InGa₂P₃ in Cmc2₁ (under biaxial strain of -1.2% in the (100) plane) was studied in DFT (r2SCAN) (remark: without LO-TO splitting), where its highest optical phonon frequency at Γ equals 395 cm-1.
Cs₃Cd₂Cl₇ in I4/mmm was studied in SevenNet-0 (machine-learned potential) (remark: without LO-TO splitting), where its highest optical phonon frequency at Γ equals 199 cm-1.
Within PET-OMat-S (machine-learned potential), ZnHfSb in P4/nmm (remark: without LO-TO splitting) is found to have a highest optical phonon frequency at Γ of 183 cm-1.
Within GAM, ordered Rb₂S₀.₅Se₀.₅ in P4/mmm (+1% (001) biaxial strain, out-of-plane dimension fixed) (remark: without LO-TO splitting) is found to have a highest optical phonon frequency at Γ of 145 cm-1.